Computed values

[SevenNet-0 (machine-learned potential)] Ba₂SeTe(010) slab (space group Pmmn, no. 59), slab thickness = 13.5 Å: surface energy per unit area = 0.19 J m⁻²
[MEAM (force field)] CoNi4Al5 (space group C2/m), (110) surface, 7.6 Å film: surface energy per unit area = 1.83 J m⁻²